Within vdW-DF, Ti2N2O (Cmc21) (-4.5% uniaxial strain along [100], other dimensions held) is found to have a calculated lowest direct band-gap energy E$_{dir}$ of 2.240 eV.
cubic Sc$_2$Sn$_2$O$_7$ (Fd$\bar{3}$m, No. 227) was studied in DFT-HSE06, where its calculated lowest direct band-gap energy E$_{dir}$ equals 4.440 eV.
Within DFT-PBE, CdTe (-4.5% axial strain along [111] at fixed cross-section) is found to have a calculated lowest direct band-gap energy E$_{dir}$ of 0.591 eV. Measurements on unstrained CdTe (F-43m) find a band gap of 1.44 eV (298 K).
Na2SeO3 (P321) (+2.25% biaxial strain in the (0001) plane, other dimensions held) was studied in HSE06@PBE, where its calculated lowest direct band-gap energy E$_{dir}$ equals 5.693 eV.
Within HSE06@PBE, rhombohedral ordered CdIn$_{0.5}$Ga$_{1.5}$O$_4$ (R$\bar{3}$m, No. 166) ((0001) plane strained biaxially by +2.4%, remaining dimensions unchanged) is found to have a calculated lowest direct band-gap energy E$_{dir}$ of 2.749 eV.
Within HSE06@PBE, orthorhombic ordered Sn$_{0.5}$Ge$_{0.5}$Se (Cmc2$_1$, No. 36) ((100) plane strained biaxially by +2.4%, remaining dimensions unchanged) is found to have a calculated lowest direct band-gap energy E$_{dir}$ of 0.561 eV.
alpha-CaAlF$_5$ (shear strain of +4.5% between the [001] and [010] directions) was studied in PBE0@PBE, where its calculated lowest direct band-gap energy E$_{dir}$ equals 10.17 eV.
Within HSE06@PBE, hexagonal SnC (P6$_3$mc, No. 186) (-2.4% axial strain along [1$\bar{1}$00] at fixed cross-section) is found to have a calculated lowest direct band-gap energy E$_{dir}$ of 1.726 eV.
rhombohedral ordered In$_2$Si$_{0.5}$Ge$_{1.5}$O$_7$ (R$\bar{3}$m, No. 166) (-2% uniaxial strain parallel to [1$\bar{1}$00]) was studied in DFT-PBE, where its calculated lowest direct band-gap energy E$_{dir}$ equals 1.229 eV.
Within GW (G0W0@LDA), YScAlN3 (P3m1) (+1.2% uniaxial strain along [1-100]) is found to have a calculated lowest direct band-gap energy E$_{dir}$ of 2.375 eV.
Within LDA (VWN), half-Heusler YNiBi (F$\bar{4}$3m, No. 216) ((001) plane strained biaxially by +3%, remaining dimensions unchanged) (remark: doubtful: the gap is so narrow that the bands may be crossed or inverted) is found to have a calculated lowest direct band-gap energy E$_{dir}$ of 0.120 eV.
2H-CuAlO$_2$ (P6$_3$/mmc, No. 194) (+2.4% (0001) biaxial strain) was studied in DFT-PBE, where its calculated lowest direct band-gap energy E$_{dir}$ equals 2.625 eV.
Within HSEsol, cubic ordered TlMg$_{0.5}$Zn$_{0.5}$H$_3$ (Fm$\bar{3}$m, No. 225) (+0.8% (110) biaxial strain) (remark: doubtful: the step to a band edge, which was taken from another method's bands, may not hold here) is found to have a calculated lowest direct band-gap energy E$_{dir}$ of 1.566 eV.
Within DFT-HSE06, tetragonal ordered Sn$_{0.5}$Ge$_{0.5}$C$_7$ (P$\bar{4}$m2, No. 115) (-0.5% (001) biaxial strain) is found to have a calculated lowest direct band-gap energy E$_{dir}$ of 2.854 eV.
Within PBE0, trigonal Cd$_5$HgS$_5$Se (P31m, No. 157) is found to have a calculated lowest direct band-gap energy E$_{dir}$ of 2.473 eV.
Within rSCAN, rhombohedral Cd$_7$S$_6$Se (R3m, No. 160) is found to have a calculated lowest direct band-gap energy E$_{dir}$ of 1.066 eV.